DFT results

According to HSE06, CsK$_2$BiO$_3$ (P2$_1$3, No. 198) has a mean atomic volume of 23.3 Å³ per atom.

According to r²SCAN, LuSc$_3$As$_4$ (Pm-3m, No. 221) has a net spin moment of 0.00 μB/atom.

According to HSE06, BaBi2O6 (P-31m) has a mean atomic volume of 17.3 Å³ per atom.

At the LDA level, the (001) surface of Li2PrAlO4 (I-42m) (another cut) (remark: may be polar) shows a γ$_{surf}$ of 2.28 J/m^2.

According to r²SCAN, CaPt$_3$Al$_2$ (P6/mmm, No. 191) has an E$_{form}$ of -1.12 eV atom⁻¹.

At the r2SCAN+rVV10 level, CsSr$_5$N$_{10}$ (Cmme, No. 67) shows a net spin moment of 0.00 μB/atom.

At the r2SCAN+rVV10 level, the (001) surface of ZnTiN2 (Cm) (remark: may be polar) shows a γ$_{surf}$ of 1.89 J/m^2.

According to r2SCAN+rVV10, Cu$_{17}$S$_8$ (P2, No. 3) has a mean atomic volume of 14.2 Å³ per atom.

At the r²SCAN level, GaHfO$_3$ (P-31m, No. 162) shows a mean atomic volume of 15.1 Å³ per atom.

According to G0W0 with the Bethe-Salpeter equation (from r2SCAN), Sb$_2$O(SO$_4$)(TeO$_3$) (P-1, No. 2) (remark: estimated for the indirect exciton, with the direct one at 4.92 eV) has a computed optical band gap (G0W0-BSE) of 4.70 eV.

According to DD-RSH-CAM with spin-orbit coupling, KAu3S2 (P-3m1) has a computed smallest vertical gap relative to the band gap E$_g$, both from DD-RSH-CAM of 0.53 eV.

According to LDA, Ni$_4$Ga$_3$Ge$_4$ (R3m, No. 160) has an E$_{form}$ of -0.33 eV atom⁻¹.